Calculated properties

Compound; Case; Functional; Mean polar displacement of the anions from their fluorite sites [Å]; Half the trace of the in-plane stress tensor (tensile positive) [GPa]
Hf0.5Zr0.5O2 (polar orthorhombic Pca2₁) doped with Sr on 6.25% of the cation sublattice and charge-balanced by vacancies on 3.12% of O sites; (111) growth plane, +2% biaxial strain, disorder represented by a single quasi-random Hf15Zr15Sr2O62 supercell; r2SCAN+rVV10; 0.250; 5.6